With r²SCAN+rVV10, we obtain for Sr₅GeBi₂ in Pnma a conduction-band effective mass of 0.18 m₀. With r2SCAN, we obtain for Y₂MnCoGe₂C in Cm a magnitude of CQ(Co) of 18.9 MHz, a highest-frequency Co NQR line of 3.94 MHz, a principal EFG component Vzz at the C site of -2.44 ×10²¹ V/m² and an EFG asymmetry parameter η at the C site of 0.47. With r²SCAN+rVV10, we obtain for SnS₂O₆F₂ in P2₁/c a mean Bader effective charge QB of Sn of 1.66 e, a mean Bader effective charge QB of S of 4.08 e, a mean Bader effective charge QB of O of -1.39 e and a mean Bader effective charge QB of F of -0.73 e. With r²SCAN+rVV10 shifted to the HSE06 gap, we obtain for LiTl₂AgSe₄ in I-4 a calculated absorption onset relative to the band gap of 0.02 eV, a threshold energy for direct absorption of 10 per micrometer of 1.81 eV, an absorption coefficient at 589 nm from direct transitions of 18 per μm and a theoretical maximum power conversion efficiency of a 0.5 μm thick solar cell from direct absorption of 27.2 %. Calculations on Co₄AgGa₅ in P4/mmm with r2SCAN yield a number of electrons in occupied 3d states per Co atom of 8.0, an occupied Co 3d band centre relative to EF of -1.85 eV, a number of electrons in occupied 4d states per Ag atom of 9.8, an occupied Ag 4d band centre relative to EF of -5.66 eV, a number of electrons in occupied 4s states per Ga atom of 1.1 and an occupied Ga 4s band centre relative to EF of -7.72 eV. Calculations on GaVMoO₆ in P4₂nm with r²SCAN+U yield an in-plane electron effective mass m*ab of 2.2 m₀ and a me*[001] of 3.0 m₀. With r2SCAN, we obtain for FeCoB₂ in Amm2 (remark: metallic, and in good metals electrons carry most of the heat) a Pugh's ratio B/G of 1.73, a longitudinal speed of sound of 8.34 km s⁻¹, a transverse acoustic velocity of 4.76 km s⁻¹, a Debye-averaged speed of sound of 5.29 km s⁻¹, a Debye temperature (ΘD) of 795 K and a minimal lattice thermal conductivity (k_min) of 2.5 W m⁻¹ K⁻¹. Calculations on Ni₂Au₂In in Imma with r2SCAN yield a L* (CIELAB colour) of 78, an a* coordinate in CIELAB color space of 1, a b* value of 2 and a C*ab of 3. With r2SCAN, we obtain for SrZn₂InGe in I4mm a number of electrons in occupied 3d states per Zn atom of 10, an occupied Zn 3d band centre relative to EF of -7.72 eV, a number of electrons in occupied 5s states per In atom of 1.5, an occupied In 5s band centre relative to EF of -6.06 eV, a number of electrons in occupied 5p states per In atom of 3.1 and an occupied In 5p band centre relative to EF of -2.65 eV. With r2SCAN, we obtain for MgAlGe in Pnma a mean atoms-in-molecules (AIM) basin volume for Mg of 6.8 Å^3, a mean atoms-in-molecules (AIM) basin volume for Al of 13.2 Å^3 and a mean atoms-in-molecules (AIM) basin volume for Ge of 35.1 Å^3. Calculations on La₂NiAu₃Ga₄ in P-4m2 with r2SCAN yield a wavelength at the reflectance minimum of 420 nm and a minimum reflectance of the dip of 40 %. Calculations on HfRuPtCu in Pmmm with r2SCAN yield a L* (CIELAB colour) of 80, an a* coordinate in CIELAB color space of -1, a b* value of 0.00 and a C*ab of 1. With r2SCAN, we obtain for HfTiMn₂Ir₂Al₂ in P-4m2 a NN Mn–Al separation of 2.65 angstrom, a NN Ti–Mn separation of 2.65 angstrom, a NN Ir–Al separation of 2.66 angstrom, a NN Ti–Ir separation of 2.66 angstrom and a NN Hf–Ir separation of 2.74 angstrom. Calculations on CsAsSe₃ in P2₁ with r²SCAN+rVV10 yield a mean atoms-in-molecules (AIM) basin volume for Cs of 38.8 Å^3, a mean atoms-in-molecules (AIM) basin volume for As of 25.7 Å^3 and a mean atoms-in-molecules (AIM) basin volume for Se of 33.9 Å^3. As measured, CuBr (F-43m) has a longitudinal speed of sound of 3.33 km/s (single crystal, low temperature, resonant Brillouin scattering) and a Debye temperature of 207 K (300 K). With r²SCAN+rVV10, we obtain for CuBr-IV a Pugh's ratio B/G of 2.27, a longitudinal speed of sound of 2.65 km s⁻¹, a transverse acoustic velocity of 1.40 km s⁻¹, a Debye-averaged speed of sound of 1.56 km s⁻¹, a Debye temperature (ΘD) of 168 K and a minimal lattice thermal conductivity (k_min) of 0.39 W m⁻¹ K⁻¹. Calculations on Cs₃HgMn₂Cl₉ in R-3m with r²SCAN+U+rVV10 yield a NN Mn–Cl separation of 2.52 angstrom, a NN Hg–Cl separation of 2.66 angstrom and a NN Cs–Cl separation of 3.63 angstrom.